Computed values

B3LYP-D4/C-PCM gives the first intermediate in the aqueous cleavage of the Si-O bond of Si(OH)3-OH by H3PO4 (4 further explicit waters, etchant at 1 mol/L, associative path; at this point: adduct) a Si(central)–O(leaving) bond length of 1.660 Å.
B3LYP-D4/C-PCM predicts that the intermediate in the aqueous cleavage of the Si-O bond of Si(NH2)(OH)2-OSiH3 (a cluster model of silicon oxynitride) by F⁻ with NH4⁺ (3 further explicit waters, etchant at 1 mol/L, its parts already together, associative path; at this point: adduct) has a Si(central)–O(leaving) bond length of 1.762 Å, a length of the new Si-F bond of 1.756 Å and an angle θ between the newly formed bond and the bond to the leaving group (LG) of 178 °.
B3LYP-D4/C-PCM predicts that the first transition state in the aqueous cleavage of the Si-O bond of Si(NH2)2(OH)-OSiH3 (a cluster model of silicon oxynitride) by two HF (3 further explicit waters, etchant at 1 mol/L, its parts already together, associative path; at this point: Si-F forms and H transfer) has a Si(central)–O(leaving) bond length of 1.621 Å, an absolute value of the imaginary frequency of 151 cm⁻¹, a Si-F distance (forming bond) of 2.432 Å and a ∠(incoming group···central atom–leaving group) of 81 °.
ωB97X-D3(BJ) gives the product complex of the gas-phase ligand exchange Rh(acac)(cod) + SiH2I2 → Rh(cod)I + SiH2IOC(CH3)(CHC(CH3)(O)) (singlet; acac: acetylacetonate, cod: 1,5-cyclooctadiene) a r(Si–O) for the bond made in the reaction of 1.72 Å and a Mayer bond order of the new Si–O bond made by the reaction of 1.58.
B3LYP-D4/C-PCM gives the third transition state in the aqueous cleavage of the Si-O bond of Si(OH)3-OSi(OSiH3)3 (a cluster model of SiO2) by HF2⁻ (3 further explicit waters, etchant at 1 mol/L, associative path; at this point: Si-O breaks) a Si(central)–O(leaving) bond length of 2.191 Å and an absolute value of the imaginary frequency of 108 cm⁻¹.
B3LYP-D4/C-PCM gives the first transition state in the aqueous cleavage of the Si-O bond of SiH(CH3)2-OSiH3 (a cluster model of a silylated oxide or low-k film) by HF2⁻ (3 further explicit waters, etchant at 1 mol/L, associative path; at this point: Si-F forms) a Si(central)–O(leaving) bond length of 1.751 Å, an absolute value of the imaginary frequency of 70 cm⁻¹, a Si-F distance (forming bond) of 2.503 Å and a ∠(incoming group···central atom–leaving group) of 169 °.
B3LYP-D4/C-PCM gives the fourth transition state in the aqueous cleavage of the Si-O bond of Si(NH2)3-OSiH3 (a cluster model of silicon oxynitride) by HF with H3PO4 (3 further explicit waters, etchant at 1 mol/L, its parts already together, associative path; at this point: Si-O forms and H transfer) a Si(central)–O(leaving) bond length of 1.629 Å, an absolute value of the imaginary frequency of 76 cm⁻¹, a Si-O distance (forming bond) of 3.093 Å and a ∠(incoming group···central atom–leaving group) of 172 °.
ωB97X-D3(BJ) predicts that the gas-phase ligand exchange Si(OCH3)4 + GeH4 → SiH(OCH3)3 + GeH3OCH3 has a R_Si–O (reacting bond in reactant 1) of 1.63 Å, a MBO(Si–O) for the reacting bond in the first reactant of 1.21, a Hirshfeld partial charge on the Si atom of the first reactant of 0.55 e, a length of the reacting Ge–H bond in the second reactant of 1.53 Å, a Mayer bond order of the reacting Ge-H bond in the second reactant of 0.96 and a Hirshfeld (stockholder) charge of germanium in the second reactant of 0.24 e.
ωB97X-D3(BJ) predicts that an intermediate of the gas-phase ligand exchange Rh(hfac)(CO)2 + Si2H6 → RhH(CO)2 + CF3C(O)CHC(CF3)OSiH2SiH3 (singlet, whose only reacting bonds are the old Rh-O and the new Rh-H; hfac: hexafluoroacetylacetonate) has a r(Si–O) for the bond made in the reaction of 3.30 Å and a Mayer bond order of the new Si–O bond made by the reaction of 0.04.
B3LYP-D4/C-PCM gives the second intermediate in the aqueous cleavage of the Si-O bond of Si(OH)2F-OH by water (helped by H3PO4) (3 further explicit waters, etchant at 1 mol/L, associative path; at this point: adduct) a Si(central)–O(leaving) bond length of 1.689 Å.
B3LYP-D4/C-PCM predicts that the fourth transition state in the aqueous cleavage of the Si-O bond of Si(NH2)2(OH)-OSiH3 (a cluster model of silicon oxynitride) by H3PO4 with H3O⁺ (3 further explicit waters, etchant at 1 mol/L, its parts already together, associative path; at this point: H transfer) has a Si(central)–O(leaving) bond length of 1.626 Å and an absolute value of the imaginary frequency of 574 cm⁻¹.
B3LYP-D4/C-PCM predicts that TS2 for aqueous Si–O hydrolysis of Si(OSiH3)F2-OSiH3 (SiO2 cluster model) by H2O (2 further explicit waters, in pure water, associative path; at this point: H transfer) has a Si(central)–O(leaving) bond length of 1.693 Å and an absolute value of the imaginary frequency of 47 cm⁻¹.
B3LYP-D4/C-PCM predicts that the second transition state in the aqueous cleavage of the Si-O bond of Si(OH)3-OB(OH)3⁻ (a cluster model of borosilicate glass) by H3PO4 with H3O⁺ (3 further explicit waters, etchant at 1 mol/L, its parts already together, associative path; at this point: H transfer) has a Si(central)–O(leaving) bond length of 1.715 Å and an absolute value of the imaginary frequency of 776 cm⁻¹.
B3LYP-D4/C-PCM predicts that the first intermediate in the aqueous cleavage of the Si-O bond of SiF3-OAl(OH)2(H2O) (a cluster model of a silicate of Al) by OH⁻ (3 further explicit waters, etchant at 1 mol/L, associative path; at this point: adduct) has a Si(central)–O(leaving) bond length of 1.591 Å.
B3LYP-D4/C-PCM predicts that the first transition state in the aqueous cleavage of the Si-O bond of Si(OH)3-OPO(OH)2 (a cluster model of phosphosilicate glass) by two HF (3 further explicit waters, etchant at 1 mol/L, its parts already together, associative path; at this point: Si-F forms and H transfer) has a Si(central)–O(leaving) bond length of 1.669 Å, an absolute value of the imaginary frequency of 188 cm⁻¹, a Si-F distance (forming bond) of 2.172 Å and a ∠(incoming group···central atom–leaving group) of 82 °.
ωB97X-D3(BJ) predicts that the gas-phase reaction SiH3N(CH3)2 + CH3CH2OH → SiH3OCH2CH3 + HN(CH3)2 has a new Si–O bond length in the first product of 1.64 Å, a MBO(Si–O) for the new bond in the first product of 1.13, a partial atomic charge (Hirshfeld) on Si in product 1 of 0.38 e, a length of the new hydrogen–nitrogen bond in the second reaction product of 1.01 Å and a Mayer bond order of the new H-N bond in the second product of 0.98.
B3LYP-D4/C-PCM predicts that the second transition state in the aqueous cleavage of the Si-O bond of Si(C(CH3)3)(OH)2-OSiH3 (a cluster model of a low-k film or a silane's monolayer) by HF2⁻ (3 further explicit waters, etchant at 1 mol/L, associative path; at this point: Si-O breaks and H transfer) has a Si(central)–O(leaving) bond length of 1.916 Å and an absolute value of the imaginary frequency of 129 cm⁻¹.
ωB97X-D3(BJ) predicts that the transition state of the gas-phase ligand exchange HfH3(CH3O) + SiH4 → HfH4 + SiH3OCH3 (singlet path) has a Si-O distance (forming bond) of 1.86 Å and a Mayer bond order of the developing silicon–oxygen bond of 0.55.
B3LYP-D4/C-PCM gives TS1 for Si-O cleavage of Si(GeH3)3-OH (SiGe cluster model) by aqueous F⁻ (3 further explicit waters, etchant at 1 mol/L, associative path; at this point: Si-F forms) a Si(central)–O(leaving) bond length of 1.674 Å, an absolute value of the imaginary frequency of 98 cm⁻¹, a Si-F distance (forming bond) of 2.175 Å and a ∠(incoming group···central atom–leaving group) of 85 °.
B3LYP-D4/C-PCM gives the intermediate in the aqueous cleavage of the Si-O bond of SiF-O at a corner of the cube Si8O12, whose other corners bear H (a cluster model of SiO2) by water (helped by H3PO4) (3 further explicit waters, etchant at 1 mol/L, associative path; at this point: adduct) a Si(central)–O(leaving) bond length of 1.786 Å.
B3LYP-D4/C-PCM predicts that TS3 for Si–O bond cleavage in SiF3-OSi(OH)3 (SiO2 cluster model) by aqueous HF2⁻ (1 further explicit water, etchant at 1 mol/L, associative path; at this point: H transfer) has a Si(central)–O(leaving) bond length of 1.761 Å and an absolute value of the imaginary frequency of 182 cm⁻¹.
B3LYP-D4/C-PCM gives the first transition state in the aqueous cleavage of the Si-O bond of Si(OH)3-OSO2OH (a cluster model of SiO2 in sulfuric acid) by H3PO4 with H3O⁺ (3 further explicit waters, etchant at 1 mol/L, its parts already together, associative path; at this point: Si-O forms and H transfer) a Si(central)–O(leaving) bond length of 1.664 Å, an absolute value of the imaginary frequency of 157 cm⁻¹, a Si-O distance (forming bond) of 2.326 Å and a ∠(incoming group···central atom–leaving group) of 82 °.
B3LYP-D4/C-PCM predicts that the second transition state in the aqueous cleavage of the Si-O bond of SiF3-OAl(OH)2(H2O) (a cluster model of a silicate of Al) by water (helped by H3PO4) (3 further explicit waters, etchant at 1 mol/L, associative path; at this point: Si-O forms and H transfer) has a Si(central)–O(leaving) bond length of 1.706 Å, an absolute value of the imaginary frequency of 744 cm⁻¹, a Si-O distance (forming bond) of 2.382 Å and a ∠(incoming group···central atom–leaving group) of 85 °.
B3LYP-D4/C-PCM gives the first saddle point on the aqueous acid-hydrolysis path with H3O⁺ for Si-O bond cleavage in the SiO2 model cluster SiF3-OSi(OH)3 (4 further explicit waters, etchant at 1 mol/L, associative path; at this point: Si-O forms) a Si(central)–O(leaving) bond length of 1.597 Å, an absolute value of the imaginary frequency of 144 cm⁻¹, a Si-O distance (forming bond) of 2.159 Å and a ∠(incoming group···central atom–leaving group) of 84 °.
B3LYP-D4/C-PCM gives the second transition state in the aqueous cleavage of the Si-O bond of Si(OSiH3)(OH)2-OSiH3 (a cluster model of SiO2) by acid hydrolysis with H3O⁺ (1 further explicit water, etchant at 1 mol/L, associative path; at this point: Si-O breaks and H transfer) a Si(central)–O(leaving) bond length of 2.263 Å and an absolute value of the imaginary frequency of 139 cm⁻¹.
B3LYP-D4/C-PCM predicts that the first transition state in the aqueous cleavage of the Si-O bond of Si(CH2CH2CF3)(CH3)2-OSiH3 (a cluster model of a silylated oxide or low-k film) by HF2⁻ (3 further explicit waters, etchant at 1 mol/L, associative path; at this point: Si-F forms and 2 H transfers) has a Si(central)–O(leaving) bond length of 1.785 Å, an absolute value of the imaginary frequency of 93 cm⁻¹, a Si-F distance (forming bond) of 2.170 Å and a ∠(incoming group···central atom–leaving group) of 178 °.
B3LYP-D4/C-PCM predicts that the fourth transition state in the aqueous cleavage of the Si-O bond of SiF3-OSiH3 (a cluster model of SiO2) by H3PO4 (6 further explicit waters, etchant at 1 mol/L, associative path; at this point: Si-O breaks) has a Si(central)–O(leaving) bond length of 2.824 Å and an absolute value of the imaginary frequency of 38 cm⁻¹.
B3LYP-D4/C-PCM gives TS1 for OH⁻ cleavage of the Si-O bond in Si(CH3)F2-OSiH3, a cluster model of low-k organosilicate glass, in water (3 further explicit waters, etchant at 1 mol/L, associative path; at this point: Si-O forms and H transfer) a Si(central)–O(leaving) bond length of 1.607 Å, an absolute value of the imaginary frequency of 863 cm⁻¹, a Si-O distance (forming bond) of 3.124 Å and a ∠(incoming group···central atom–leaving group) of 73 °.
B3LYP-D4/C-PCM gives the third transition state (TS3) in the mechanism by which HF breaks the Si–O bond of SiF3-OSi(OH)3 (a cluster representing SiO2) in water (6 further explicit waters, etchant at 1 mol/L, associative path; at this point: H transfer) a Si(central)–O(leaving) bond length of 1.856 Å and an absolute value of the imaginary frequency of 523 cm⁻¹.
B3LYP-D4/C-PCM predicts that the intermediate in the aqueous cleavage of the Si-O bond of Si(OH)3-OSi(CH3)3 (a cluster model of a silylated oxide or low-k film) by F⁻ (3 further explicit waters, etchant at 1 mol/L, associative path; at this point: adduct) has a Si(central)–O(leaving) bond length of 1.744 Å, a length of the new Si-F bond of 1.734 Å and an angle θ between the newly formed bond and the bond to the leaving group (LG) of 177 °.
B3LYP-D4/C-PCM gives the first transition state in the aqueous cleavage of the Si-O bond of Si(OH)3-OB(OH)3⁻ (a cluster model of borosilicate glass) by HO2⁻ (keeping its O-O bond) (3 further explicit waters, etchant at 1 mol/L, associative path; at this point: Si-O forms) (remark: continuum solvation is poor at so high a charge) a Si(central)–O(leaving) bond length of 1.634 Å, an absolute value of the imaginary frequency of 200 cm⁻¹, a Si-O distance (forming bond) of 2.307 Å and a ∠(incoming group···central atom–leaving group) of 81 °.
B3LYP-D4/C-PCM gives the first transition state in the aqueous cleavage of the Si-O bond of Si(OH)2-O in the ring Si(OH)2O(SiH2O)4 (a cluster model of SiO2) by H2PO4⁻ (3 further explicit waters, etchant at 1 mol/L, associative path; at this point: Si-O forms) a Si(central)–O(leaving) bond length of 1.647 Å, an absolute value of the imaginary frequency of 114 cm⁻¹, a Si-O distance (forming bond) of 2.295 Å and a ∠(incoming group···central atom–leaving group) of 81 °.